{"formula": "RbCoBiCl6", "sg": "P312", "xc": "r2SCAN+rVV10", "remark": "doubtful: it includes the strain energy of another functional's geometry", "formation enthalpy [eV per atom]": -1.41}
{"formula": "In6 Mg2 Sr1(100)", "sg": "Immm", "case": "8.9 Å film", "xc": "DFT-PBEsol", "E_surf [J/m2]": 0.68}
{"formula": "Ag2TeS", "sg": "Cmc21", "case": "(100) surface, 11.1 Å film", "xc": "hybrid DFT (HSE06)", "computed E_gap [eV]": 1.07}
{"formula": "nickel(III) fluoride", "case": "thin (11-20)-oriented layer, about 10 Å thick", "xc": "DFT (r2SCAN)", "maximum local spin moment [μB]": 1.009}
{"formula": "LaYSeS", "sg": "R3m", "xc": "hybrid DFT (HSE06)", "density of states N(E) averaged over approximately EF ± 0.2 eV [states/eV per atom]": 0.340, "average vF [10⁵ m/s]": 5.544}
{"formula": "Ag3 Cu1(10-10)", "sg": "P63/mmc", "case": "9.7 Å film", "xc": "EAM (force field)", "E_surf [J/m2]": 0.96}
{"formula": "D03 Fe3Ga", "sg": "Fm-3m", "case": "As substituting for Fe (next to 4 Fe and 4 Ga), 1 in 24", "xc": "DFT-PBEsol", "substitution energy E_sub [eV]": 1.16}
{"formula": "Al3 As5 In5 P3", "sg": "Pm", "case": "neutral As-on-P antisite defect (AsP) (next to 4 In), 32-atom cell, from the pure elements", "xc": "DFT (LDA)", "remark": "doubtful: it includes the strain energy of another functional's geometry", "formation enthalpy [eV]": 0.07}
{"formula": "Al3 As4 Ga4 Sb3", "sg": "P1", "case": "substitutional C impurity at the As site (CAs) (site 3 of 4), 1 in 8", "xc": "DFT-PBEsol", "remark": "doubtful", "substitution energy E_sub [eV]": 2.33}
{"formula": "Mo2 N6 Ti1 Zr3(100)", "sg": "C2/m", "case": "15.5 Å film", "xc": "HSE03", "computed E_gap [eV]": 0.00}
{"formula": "Cd5 Hg2 In1 S12 Zn4", "sg": "P3m1", "case": "middle pair", "xc": "hybrid DFT (HSE06)", "computed largest spacing between adjacent energy levels near the Fermi level [eV]": 1.061, "computed E_gap (HOMO-LUMO) [eV]": 0.000}
{"formula": "W2MoSe2Te4", "sg": "P-6m2", "case": "Fe substituting for Mo, 1 in 4", "xc": "r2SCAN+rVV10", "unit-cell parameter a [Å]": 3.471, "c-axis length [Å]": 21.38, "mean distance between the dopant and its 6 nearest neighbours [Å]": 2.543, "relative change in volume per atom [%]": 0.432}